Calculated properties

When a Co-on-Mn substitution (site 1 of 2) in Mn3Fe3Ge2 in Amm2 (x_Co = 16.7%) is calculated with DFT (r2SCAN), the D(E) averaged from about 0.4 eV below to about 0.4 eV above E_F is 0.706 states/eV per atom, the spin polarization around the Fermi energy is -27.26 %, the total spin magnetic moment of the cell is 29.49 Bohr magnetons and the largest single-site spin moment (m_max) is 2.809 Bohr magnetons.